Simulation summary

Calculations on La2AgCuSi2 in P-6m2 with HSE06 yield a formation energy per atom of -0.65 eV per atom.